Calculated properties

gallium zinc oxide (amorphous, 5 Ga per 1 Zn), O atom (bonded to 3 Ga; 3.65 Å from the defect) at an O vacancy holding one H (charge -1; as H on metal; the missing O was bonded to 3 Ga; nearest metals Ga at 1.6 Å, Ga at 1.7 Å, Ga at 2.2 Å, Ga at 3.2 Å and Ga at 3.3 Å) by HSE06 on r²SCAN geometries (remark: such values missed their lab check; a learned potential made the glass; metals trap two of the electrons) -> ¹⁷O quadrupolar coupling constant C_Q 6.04 MHz
indium gallium oxide (amorphous, 2 In per 1 Ga), O atom (bonded to 3 In and 1 Ga; 3.74 Å from the defect) at an O vacancy (charge +2; the missing O was bonded to 4 In; nearest metals In at 1.8 Å, In at 2.3 Å, In at 2.5 Å, In at 2.8 Å and Ga at 3.5 Å) by HSE06 on r²SCAN geometries (remark: such values missed their lab check; a learned potential made the glass; includes a lasting rearrangement of the glass) -> ¹⁷O quadrupolar coupling constant C_Q 3.21 MHz
amorphous phase of In-Ga-Zn-O with 5:1:6 cation stoichiometry, O atom (bonded to 4 Zn; 3.86 Å from the defect) at an O vacancy (charge 0; the missing O was bonded to 1 In, 1 Ga and 2 Zn; nearest metals Ga at 1.4 Å, Zn at 1.6 Å, Zn at 1.7 Å, In at 2.7 Å and Zn at 3.3 Å) by DFT-r2SCAN (remark: such values missed their lab check; a learned potential made the glass; the sign means little, as η is near 1) -> ¹⁷O quadrupolar coupling constant C_Q 1.52 MHz, asymmetry parameter of the nuclear quadrupole interaction 0.90
indium zinc oxide (amorphous, 2 In per 1 Zn), O atom (bonded to 2 In and 1 Zn; 2.61 Å from the defect) at an O vacancy with one H 3.8 Å away (charge -1; as H on metal; the missing O was bonded to 3 In and 1 Zn; the metals nearest to the vacant site are Zn at 1.8 Å, In at 1.8 Å, In at 2.2 Å, Zn at 2.9 Å and In at 3.2 Å) by LAK on r²SCAN geometries (remark: such values missed their lab check; a learned potential made the glass; it may ionize in a larger cell; metals trap two of the electrons, and in HSE06 such forms are almost never as stable as charge +1) -> ¹⁷O quadrupolar coupling constant C_Q 3.36 MHz
indium gallium oxide (amorphous, 1 In per 1 Ga), O atom (bonded to 2 In and 1 Ga; 2.79 Å from the defect) at interstitial H (charge -1; as H on metal; nearest metals In at 1.7 Å, Ga at 2.7 Å, In at 2.8 Å, Ga at 2.8 Å and Ga at 3.4 Å) by DFT-r2SCAN (remark: such values missed their lab check; a learned potential made the glass; usually not the lowest form at this charge) -> ¹⁷O quadrupolar coupling constant C_Q 4.97 MHz, asymmetry parameter of the nuclear quadrupole interaction 0.45
amorphous phase of In-Ga-Zn-O with 3:1:1 cation stoichiometry, O atom (bonded to 3 In and 1 Ga at 2.07 to 2.57 Å), melt-quench model no. 7, without defects by LAK on r²SCAN geometries (remark: such values missed their lab check; a learned potential made the glass; the sign means little, as η is near 1) -> ¹⁷O quadrupolar coupling constant C_Q -2.94 MHz
amorphous In-Zn oxide (In:Zn = 5:1), O atom (bonded to 3 In and 1 Zn; 3.72 Å from the defect) at an O vacancy with one H 2.8 Å away (charge -1; as H on metal; the missing O was bonded to 3 In; the metals nearest to the vacant site are In at 1.5 Å, In at 1.9 Å, In at 2.3 Å, In at 2.8 Å and In at 3.4 Å) by HSE06 on r²SCAN geometries (remark: such values missed their lab check; a learned potential made the glass; metals trap two of the electrons, and in HSE06 such forms are almost never as stable as charge +1) -> ¹⁷O quadrupolar coupling constant C_Q -2.33 MHz
amorphous phase of In-Ga-Zn-O with 1:4:1 cation stoichiometry, O atom (bonded to 3 Ga; 3.36 Å from the defect) at interstitial H (charge +1; as a hydroxyl; nearest metals Zn at 2.5 Å, Ga at 2.5 Å, Ga at 2.6 Å, Zn at 2.6 Å and Ga at 2.7 Å) by HSE06 on r²SCAN geometries (remark: such values missed their lab check; a learned potential made the glass) -> ¹⁷O quadrupolar coupling constant C_Q 6.09 MHz
amorphous In-Ga oxide (In:Ga = 1:5), O atom (bonded to 3 Ga; 2.81 Å from the defect) at interstitial H (charge -1; as H on metal; nearest metals Ga at 1.5 Å, In at 2.3 Å, Ga at 2.3 Å, Ga at 3.5 Å and Ga at 3.5 Å) by DFT-r2SCAN (remark: such values missed their lab check; a learned potential made the glass; usually not the lowest form at this charge; includes a lasting rearrangement of the glass) -> ¹⁷O quadrupolar coupling constant C_Q 5.83 MHz, asymmetry parameter of the nuclear quadrupole interaction 0.39
amorphous phase of In-Ga-Zn-O with 1:3:2 cation stoichiometry, O atom (bonded to 1 In and 2 Zn; 3.95 Å from the defect) at an O vacancy (charge 0; the missing O was bonded to 2 In, 1 Ga and 1 Zn; nearest metals In at 1.8 Å, Zn at 1.9 Å, In at 2.3 Å, Zn at 3.2 Å and Ga at 3.2 Å) by LAK on r²SCAN geometries (remark: such values missed their lab check; a learned potential made the glass; includes a lasting rearrangement of the glass) -> ¹⁷O quadrupolar coupling constant C_Q 5.40 MHz
amorphous phase of In-Ga-Zn-O with 10:1:1 cation stoichiometry, O atom (bonded to 3 In; to 4 In without the defect; 3.38 Å from the defect) at an O vacancy (charge +2; the missing O was bonded to 2 In and 1 Zn; nearest metals Zn at 1.7 Å, In at 2.5 Å, In at 2.6 Å, In at 3.4 Å and In at 3.5 Å) by LAK on r²SCAN geometries (remark: such values missed their lab check; a learned potential made the glass) -> ¹⁷O quadrupolar coupling constant C_Q 4.91 MHz
amorphous In-Ga-Zn oxide (In:Ga:Zn = 2:1:3), O atom (bonded to 3 In and 1 Zn; 2.77 Å from the defect) at an O vacancy (charge 0; the missing O was bonded to 2 In and 2 Zn; nearest metals Zn at 1.4 Å, In at 1.8 Å, Zn at 1.9 Å, In at 2.5 Å and In at 3.5 Å) by HSE06 on r²SCAN geometries (remark: such values missed their lab check; a learned potential made the glass) -> ¹⁷O quadrupolar coupling constant C_Q 3.21 MHz
gallium zinc oxide (amorphous, 2 Ga per 1 Zn), O atom (bonded to 2 Ga and 1 Zn at 1.81 to 1.95 Å) (the higher in coupling of 2 such), melt-quench model no. 7, without defects by LAK on r²SCAN geometries (remark: such values missed their lab check; a learned potential made the glass) -> ¹⁷O quadrupolar coupling constant C_Q 5.12 MHz
gallium zinc oxide (amorphous, 1 Ga per 1 Zn), O atom (bonded to 2 Ga and 1 Zn; 3.21 Å from the defect) at interstitial H (charge -1; as H on metal; nearest metals Zn at 1.6 Å, Zn at 1.8 Å, Ga at 2.9 Å, Zn at 3.2 Å and Zn at 3.3 Å) by LAK on r²SCAN geometries (remark: such values missed their lab check; a learned potential made the glass; usually not the lowest form at this charge) -> ¹⁷O quadrupolar coupling constant C_Q 5.06 MHz
amorphous InGaZnO4 of low density (5.24 g/cm³), O atom (bonded to 2 In and 1 Zn; 3.86 Å from the defect) at an O vacancy (charge +2; the missing O was bonded to 1 In, 1 Ga and 1 Zn; nearest metals Ga at 2.4 Å, In at 2.5 Å, Zn at 2.6 Å, Ga at 2.8 Å and Zn at 3.3 Å) by HSE06 on r²SCAN geometries (remark: such values missed their lab check; a learned potential made the glass) -> ¹⁷O quadrupolar coupling constant C_Q 6.05 MHz
amorphous In-Ga-Zn oxide (In:Ga:Zn = 1:2:1), O atom (bonded to 2 In and 2 Zn; 3.44 Å from the defect) at an O vacancy with one H 3.5 Å away (charge -1; as H on metal; the missing O was bonded to 1 In and 2 Ga; the metals nearest to the vacant site are In at 1.5 Å, Ga at 1.7 Å, In at 2.6 Å, Ga at 2.9 Å and Ga at 3.2 Å) by LAK on r²SCAN geometries (remark: such values missed their lab check; a learned potential made the glass; metals trap two of the electrons, and in HSE06 such forms are almost never as stable as charge +1) -> ¹⁷O quadrupolar coupling constant C_Q -2.07 MHz
amorphous phase of In-Ga-Zn-O with 3:2:1 cation stoichiometry, O atom (bonded to 3 In and 1 Ga; 2.92 Å from the defect) at an O vacancy holding one H (charge +1; as H on metal; the missing O was bonded to 2 In and 1 Ga; nearest metals In at 1.9 Å, In at 2.1 Å, Ga at 2.7 Å, Ga at 3.1 Å and Ga at 3.4 Å) by HSE06 on r²SCAN geometries (remark: such values missed their lab check; a learned potential made the glass) -> ¹⁷O quadrupolar coupling constant C_Q 3.39 MHz
amorphous phase of In-Ga-Zn-O with 1:1:4 cation stoichiometry, O atom (bonded to 1 In, 1 Ga and 2 Zn; 2.95 Å from the defect) at an O vacancy holding one H (charge +1; as H on metal; the missing O was bonded to 1 In, 1 Ga and 2 Zn; nearest metals Ga at 1.8 Å, Zn at 2.0 Å, In at 2.5 Å, Zn at 2.6 Å and Ga at 3.2 Å) by LAK on r²SCAN geometries (remark: such values missed their lab check; a learned potential made the glass) -> ¹⁷O quadrupolar coupling constant C_Q -2.48 MHz
indium zinc oxide (amorphous, 1 In per 5 Zn), O atom (bonded to 1 In and 3 Zn at 1.95 to 2.21 Å), melt-quench model no. 4, without defects by LAK on r²SCAN geometries (remark: such values missed their lab check; a learned potential made the glass) -> ¹⁷O quadrupolar coupling constant C_Q 2.61 MHz
indium zinc oxide (amorphous, 1 In per 1 Zn), O atom (bonded to 3 In; 3.24 Å from the defect) at an O vacancy (charge 0; the missing O was bonded to 4 In; nearest metals In at 1.4 Å, In at 2.0 Å, In at 2.4 Å, In at 2.5 Å and Zn at 3.3 Å) by LAK on r²SCAN geometries (remark: such values missed their lab check; a learned potential made the glass) -> ¹⁷O quadrupolar coupling constant C_Q 3.72 MHz
indium zinc oxide (amorphous, 1 In per 2 Zn), O atom (bonded to 4 Zn; to 1 In and 4 Zn without the defect; 2.50 Å from the defect) at an O vacancy (charge +2; the missing O was bonded to 3 Zn; nearest metals Zn at 2.1 Å, Zn at 2.2 Å, Zn at 2.8 Å, Zn at 2.8 Å and Zn at 3.2 Å) by LAK on r²SCAN geometries (remark: such values missed their lab check; a learned potential made the glass) -> ¹⁷O quadrupolar coupling constant C_Q -1.60 MHz
amorphous Ga-Zn oxide (Ga:Zn = 1:5), O atom (bonded to 1 Ga and 3 Zn at 1.84 to 2.37 Å), defect-free, quenched sample 3 by LAK on r²SCAN geometries (remark: such values missed their lab check; a learned potential made the glass) -> ¹⁷O quadrupolar coupling constant C_Q 3.03 MHz
non-crystalline Ga2O3, O atom (bonded to 3 Ga; 2.84 Å from the defect) at an O vacancy (charge 0; the missing O was bonded to 3 Ga; nearest metals Ga at 1.4 Å, Ga at 1.5 Å, Ga at 2.3 Å, Ga at 3.3 Å and Ga at 3.3 Å) by HSE06 on r²SCAN geometries (remark: such values missed their lab check; a learned potential made the glass) -> ¹⁷O quadrupolar coupling constant C_Q 5.60 MHz
amorphous In-Zn oxide (In:Zn = 1:3), O atom (bonded to 4 Zn; 2.52 Å from the defect) at interstitial H (charge -1; as a hydroxyl; nearest metals Zn at 2.2 Å, Zn at 2.4 Å, Zn at 2.5 Å, Zn at 2.5 Å and Zn at 2.6 Å) by LAK on r²SCAN geometries (remark: such values missed their lab check; a learned potential made the glass; it may ionize in a larger cell; metals trap two of the electrons, and in HSE06 such forms are almost never as stable as charge +1) -> ¹⁷O quadrupolar coupling constant C_Q 3.10 MHz